Simulation summary

crystal, symmetry, case, theory, result
CaAl2Te4, "I422, No. 97", +3% biaxial strain in the (110) plane, PET-OMAD-S (machine-learned potential), E_strained − E_unstrained 11.06 meV per atom; average of the two in-plane principal stresses (tension taken as positive) 1.837 GPa
L12 FePd3, "Pm-3m, No. 221", -2.4% uniaxial strain along [110], MEAM (force field), "E_strained − E_unstrained 4.112 meV per atom; σ (uniaxial, tension positive) -4.068 GPa"
ordered CaAuAs0.5Sb0.5, "P3m1, No. 156", "+3% biaxial strain in the (0001) plane, other dimensions held", MACE-MPA-0 (machine-learned potential), E_strained − E_unstrained 22.29 meV per atom; average of the two in-plane principal stresses (tension taken as positive) 4.505 GPa
In3GaTeSe3, R3m, -0.8% uniaxial strain along [11-20], r2SCAN+D3(BJ), "E_strained − E_unstrained 0.390 meV per atom; σ (uniaxial, tension positive) -0.501 GPa"